Si3GeC4 (Cm, monoclinic), Cm order with 38% unlike pairs
functional: PBEsol
E_rel (reference: Cm ordering, 42% unlike pairs): -2.460 meV per atom